DFT results

Within r2SCAN, RhAsSe (P213, No. 198) is found to have a cell volume per atom of 17.7 Å^3/atom.
Experimentally, unstrained CoSi2 (Fm-3m) has a plasma energy of 5.8 eV (optical). Within r2SCAN+rVV10, fluorite-type CoSi2 (Fm-3m) (+1% biaxial strain in the (111) plane) is found to have a mean density of states in a window of roughly ±0.2 eV centred on E_F of 0.327 states/eV per atom, an average electron speed at the Fermi level of 7.752 10⁵ m/s, an orientationally averaged unscreened plasma frequency of 6.513 eV, an intraband plasma energy for polarisation parallel to the basal plane of 6.496 eV, a c-axis Drude plasma frequency of 6.547 eV and a (ρλ)_avg over directions of 9.374 10⁻¹⁶ Ω m².
Within HSE06, CsK2H6N3 (Cm) is found to have a calculated band-gap energy of 3.25 eV.
MnRuSn4 (I422, No. 97) was studied in WC, where its calculated band-gap energy equals 0.00 eV.
Within PBEsol, Y2HfNbSi2 (P-4m2, No. 115) (on the lattice of Y2TaNbSi2) is found to have a ρλ figure of merit for c-axis transport of 26.09 10⁻¹⁶ Ω m².
Within MACE-MPA-0 (machine-learned potential), NaInO2 (P63/mmc, No. 194) is found to have a cell volume per atom of 13.1 Å^3/atom.
Within r2SCAN+D3(BJ), Be4Si3CN8 (C2, No. 5) is found to have a softest optical mode frequency at q = 0 (negative if unstable) of 199.9 cm⁻¹, an average electronic part of the relative permittivity of 4.290 and a zero-frequency electronic refractive index (directional average) of 2.071.
Within LDA, NaHS (I4/m) (-2.4% biaxial strain in the (001) plane) is found to have a cell volume per atom of 14.9 Å^3/atom.